First-principles data

At the PET-OMAD-S+D3(BJ) (machine-learned potential) level, tin monoxide (No. 31) (ε_[001] = +1%, uniaxial) (remark: doubtful: it relaxed to a cell whose proportions differ from the given one's by over 8%) shows an energy relative to the unstrained cell of 0.179 meV/atom and a uniaxial stress, positive in tension of 0.329 GPa.
At the PET-OMAD-S+D3(BJ) (machine-learned potential) level, Sb₂Se₂Te (No. 166) (biaxially strained by +1% in the (0001) plane) shows an energy relative to the unstrained cell of 1.037 meV/atom and a mean in-plane stress, positive in tension of 0.598 GPa.